HSE06 hybrid DFT predicts that rhombohedral Ca2Ge3O8 (R-3m, no. 166) has a calculated electronic band gap of 4.6 eV.
r2SCAN meta-GGA predicts that monoclinic samarium niobium oxide Sm3NbO7 (P21/c, no. 14) has a volume of 15 Å^3/atom.